Computed values

At the LAK on r2SCAN geometries level, an O atom (bonded to 1 In, 2 Ga and 1 Zn; to 1 In, 1 Ga and 1 Zn without the defect; 3.07 Å from the defect) at an O vacancy (charge +2; the missing O was bonded to 1 In, 1 Ga and 2 Zn; nearest metals Zn at 1.6 Å, In at 2.3 Å, Zn at 2.3 Å, Ga at 2.7 Å and In at 3.4 Å) in a-InGaZnO4 (cooling rate 270 K/ps) (remark: such values missed their lab check; a learned potential made the glass) shows a quadrupole coupling C_Q of ¹⁷O of 3.18 MHz.